Computed values

We ran HSE06 on r2SCAN geometries on Ni_In at the P core of the 90° Shockley partial dislocation in InP (F-43m, cubic) (Burgers vector 1/6⟨112⟩, line along ⟨110⟩, glide plane (111), core structure: glide set, with the double-period reconstruction, one defect per 16.7 Å of line) (remark: the same calculation in r2SCAN missed its lab check in Si; includes the potential of a charged line, which depends on the cell) and found that its defect–dislocation interaction energy at defect charge q = -1, with attraction counted as positive is 0.71 eV.
We ran HSE06 on r2SCAN geometries on As-site O at the As-core Frank partial dislocation of vacancy character in AsGa (F-43m, cubic) (1/3⟨111⟩ partial dislocation, line along ⟨110⟩, fault in the (111) plane, core configuration of lowest energy found, periodic images of the defect 16.0 Å apart along the line) (remark: the same calculation in r2SCAN missed its lab check in Si; the clean core has a lower form, which was corrected for; includes the potential of a charged line, which depends on the cell) and found that its binding energy to the dislocation (positive = attractive) at a Fermi level 0.26 eV above the VBM is 2.10 eV and its binding energy to the dislocation (positive = attractive) at a Fermi level 1.22 eV above the VBM is 1.94 eV.
We ran HSE06 on r2SCAN geometries on Cr replacing Ga at an edge-type threading dislocation with an a-type Burgers vector in GaN (P6₃mc, hexagonal) (Burgers vector 1/3⟨11-20⟩, line along [0001], glide plane (1-100), core structure: 8 ring, one defect per 10.4 Å of line) (remark: the same calculation in r2SCAN missed its lab check in Si; the clean core has a lower form, which was corrected for) and found that its binding energy to the dislocation (positive = attractive) at a Fermi level 0.65 eV above the VBM is 0.87 eV and its binding energy to the dislocation (positive = attractive) at a Fermi level 2.84 eV above the VBM is 1.78 eV.
We ran HSE06 on r2SCAN geometries on Si substituting for Sb at the Sb core of a 30° Shockley partial in AlSb (F-43m, cubic) (Burgers vector 1/6⟨112⟩, line along ⟨110⟩, glide plane (111), core structure: glide set, with its core atoms paired along the line, one defect per 17.5 Å of line) (remark: the same calculation in r2SCAN missed its lab check in Si; includes the potential of a charged line, which depends on the cell) and found that its binding energy to the dislocation (positive = attractive) at a Fermi level 0.14 eV above the VBM is 0.40 eV and its binding energy to the dislocation (positive = attractive) at a Fermi level 1.01 eV above the VBM is 0.40 eV.
We ran HSE06 on r2SCAN geometries on substitutional Ru on the Si site at the 30° Shockley partial dislocation in Si (Fd-3m, cubic) (Burgers vector 1/6⟨112⟩, line along ⟨110⟩, glide plane (111), core structure: glide set, with its core atoms paired along the line, one defect per 15.4 Å of line) (remark: the same calculation in r2SCAN missed its lab check) and found that its binding energy to the dislocation (positive = attractive) at a Fermi level 0.16 eV above the VBM is 0.19 eV and its binding energy to the dislocation (positive = attractive) at a Fermi level 1.11 eV above the VBM is 0.55 eV.
When Fe on Si's site at the Si core of the basal 90° Shockley partial in SiC (P63mc) (4H polytype, Burgers vector 1/3⟨1-100⟩, line along ⟨11-20⟩, glide plane (0001), core structure: glide set, with the double-period reconstruction, one defect per 12.3 Å of line) is calculated with r2SCAN (remark: this method missed its lab check in Si), the E_b to the dislocation (E_b > 0 attractive), E_F at midgap, q_core = 0, q_bulk = -1 is 1.38 eV, the defect–dislocation interaction energy at defect charge q = +1, with attraction counted as positive is 2.09 eV, the defect–dislocation interaction energy at defect charge q = 0, with attraction counted as positive is 1.84 eV, the defect–dislocation interaction energy at defect charge q = -1, with attraction counted as positive is 1.11 eV and the defect–dislocation interaction energy at defect charge q = -2, with attraction counted as positive is 1.11 eV.
We ran dielectric-dependent r2SCAN hybrid on r2SCAN geometries on S on N's site at the threading edge (a-type) dislocation in AlN (P63mc) (Burgers vector 1/3⟨11-20⟩, line along [0001], glide plane (1-100), core structure: 4 ring, one defect per 10.0 Å of line) (remark: the same calculation in r2SCAN missed its lab check in Si; the clean core has a lower form, which was corrected for; the core shifts or is rebuilt, so it depends on the defects' spacing) and found that its defect–dislocation interaction energy at defect charge q = +1, with attraction counted as positive is 2.47 eV.
When Be_i at the 30° As-core Shockley partial in AsB (F-43m, cubic) (Burgers vector 1/6⟨112⟩, line along ⟨110⟩, glide plane (111), core structure: glide set, with its core atoms paired along the line, one defect per 13.5 Å of line) is calculated with dielectric-dependent r2SCAN hybrid on r2SCAN geometries (remark: the same calculation in r2SCAN missed its lab check in Si), the E_b to the dislocation (E_b > 0 attractive), E_F at midgap, q_core = 0, q_bulk = +2 is 2.33 eV.
When Cu_Al at the As core of the 30° Shockley partial dislocation in AlAs (F-43m, cubic) (Burgers vector 1/6⟨112⟩, line along ⟨110⟩, glide plane (111), core structure: glide set, with its core atoms paired along the line, one defect per 16.1 Å of line) is calculated with r2SCAN (remark: this method missed its lab check in Si; includes the potential of a charged line, which depends on the cell), the defect–dislocation interaction energy at defect charge q = -1, with attraction counted as positive is 0.89 eV and the defect–dislocation interaction energy at defect charge q = -2, with attraction counted as positive is 0.75 eV.
We ran HSE06 on r2SCAN geometries on Ni on Ga's site at the P core of the perfect 60° dislocation in GaP (F-43m, cubic) (Burgers vector 1/2⟨110⟩, line along ⟨110⟩, glide plane (111), core structure: glide set, with a 5/7 ring and a single period, one defect per 15.4 Å of line) (remark: the same calculation in r2SCAN missed its lab check in Si; includes the potential of a charged line, which depends on the cell) and found that its binding energy to the dislocation (positive = attractive) at a Fermi level 0.68 eV above the VBM is 1.41 eV and its binding energy to the dislocation (positive = attractive) at a Fermi level 1.51 eV above the VBM is 0.38 eV.
When He interstitial at the 1/2⟨110⟩ edge dislocation in Al (Fm-3m, cubic) (Burgers vector b = 1/2⟨110⟩, ξ = ⟨112⟩, glide on (111), linear defect density of 1 per 9.8 Å) is calculated with r2SCAN on PBEsol geometries (remark: this method missed its lab check), the defect–dislocation binding energy, positive for attraction is 1.34 eV.
When P_Ta at the 71° mixed 1/2⟨111⟩ dislocation in Ta (Im-3m, cubic) (Burgers vector b = 1/2⟨111⟩, ξ = ⟨111⟩, glide on (110), linear defect density of 1 per 8.5 Å) is calculated with r2SCAN on PBEsol geometries (remark: this method missed its lab check), the defect–dislocation binding energy, positive for attraction is 1.70 eV.
When Au on W's site at the 1/2⟨111⟩ edge dislocation in W (Im-3m) (Burgers vector 1/2⟨111⟩, line along ⟨112⟩, glide plane (110), one defect per 7.7 Å of line) is calculated with PBEsol (remark: the same calculation in r2SCAN missed its lab check), the defect–dislocation binding energy, positive for attraction is 1.42 eV.
When Sc substituting for Mo at a ⟨100⟩ edge dislocation in Mo (Im-3m, cubic) (b = ⟨100⟩, line direction ⟨011⟩, slip plane (011), defect spacing of 8.9 Å along the line) is calculated with PBEsol (remark: the same calculation in r2SCAN missed its lab check in other metals), the defect–dislocation binding energy, positive for attraction is 1.11 eV.
We ran PBEsol on substitutional Ti (Au site) at the 1/2⟨110⟩ dislocation of 60° character in Au (Fm-3m, cubic) (Burgers vector b = 1/2⟨110⟩, ξ = ⟨110⟩, glide on (111), linear defect density of 1 per 8.7 Å) (remark: the same calculation in r2SCAN missed its lab check in other metals; only the best place tried, as it's hardly bound or is repelled) and found that its defect–dislocation binding energy, positive for attraction is -0.05 eV.
When substitutional Pb on the Ge site at the 90° Shockley partial dislocation in Ge (Fd-3m, cubic) (Burgers vector 1/6⟨112⟩, line along ⟨110⟩, glide plane (111), core structure: glide set, with the double-period reconstruction, one defect per 16.1 Å of line) is calculated with dielectric-dependent r2SCAN hybrid on r2SCAN geometries (remark: the same calculation in r2SCAN missed its lab check in Si; an electronic state is unsure), the defect–dislocation interaction energy at defect charge q = 0, with attraction counted as positive is 0.52 eV.